Computed values

Compound & Space group & System & Method & Remark & Isotropic ⁷³Ge hyperfine coupling a [MHz] & Axial ⁷³Ge hyperfine coupling b (A∥ = a + 2b) [MHz] \\
\hline
diamond-cubic Ge & Fd-3m & vacancy–fluorine defect pair (V_Ge–F_i), at the measured lattice, charge -1, spin 1, about Cs symmetry, nucleus: Ge with 4 Ge at 2.45 to 2.48 Å, 6.68 Å from the atom with the most spin, mean of 2 alike & PBEsol on HSE06 geometries & the ground state is unsure; probably depends on the cell's size; not a gapped ground state in this method; the isotropic part lacks core polarization & -5.71 & -0.38 \\
zinc blende SiGe & F-43m & substitutional chromium impurity at the silicon site (Cr_Si), an ordered alloy, charge -1, spin 3/2, about C3v symmetry, nucleus: Ge with 3 Si at 2.37 to 2.40 Å and 1 Cr at 2.46 Å, 2.46 Å from the atom with the most spin, mean of 3 alike & DD-PBE0 on HSE06 geometries & may be spin-contaminated; the isotropic part lacks core polarization & 22.6 & 1.90 \\
corundum (Al2O3) & - & germanium–hafnium defect pair (Ge_Al–Hf_Al), charge -1, spin 1/2, about C3 symmetry, nucleus: Ge with 3 O at 2.01 Å, part of the defect and with the most spin & r2SCAN on HSE06 geometries & the isotropic part lacks core polarization & -167 & -30.5 \\
cubic Y2O3 & Ia-3 & Ge on Y's site next to interstitial H, charge +1, spin 1/2, on the Y site with 6 O at a mean 2.28 Å, about C1 symmetry, nucleus: Ge with 3 O at 1.81 to 1.85 Å, part of the defect and with the most spin & PBEsol on HSE06 geometries & this charge is never the stable one; the isotropic part lacks core polarization & -562 & -14.8 \\
α-quartz GeO2 & - & aluminum–fluorine defect pair (Al_Ge–F_O), charge +1, spin 1/2, about C1 symmetry, nucleus: Ge with 4 O at 1.73 to 1.75 Å, 4.03 Å from the atom with the most spin & DD-PBE0 on HSE06 geometries & HSE06, which gave the structure, may spread the hole too far; the isotropic part lacks core polarization & 1.72 & -0.08 \\
diamond cubic Si & Fd-3m & germanium–copper defect pair (Ge_Si–Cu_i), charge 0, spin 1/2, about C2v symmetry, nucleus: Ge with 4 Si at 2.39 to 2.44 Å and 1 Cu at 2.79 Å, part of the defect, 2.79 Å from the atom with the most spin & PBEsol on HSE06 geometries & probably depends on the cell's size; the isotropic part lacks core polarization & -15.8 & -0.01 \\